DFT results

We ran GFN1-xTB (tight binding) on zincblende Si0.5Ge0.5 and found that its mixing enthalpy (reference states: Ge and Si, both in space group Fd-3m) is -50.89 meV/atom.